Ru(0001) surface with a 1/4 ML p(2×2) oxygen adlayer in hcp hollow sites, surface Ru atom (bonded to H, O and 9 Ru, and to N of the adsorbate; 0.9 Å below the adsorbate-free surface's top heavy atom) beside the adsorbed product of the step NH3 → NH2* + H* (NH3 dissociates at a bond to H), adsorbed at a surface density of 0.99 × 10¹⁴ per cm²
functional: r²SCAN on r²SCAN+rVV10 geometries
remark: the product may have lower forms
Ru Bader charge (ground state): 0.43 e
final-state partial charge on Ru from Bader analysis, including the charge of the core hole: 0.10 e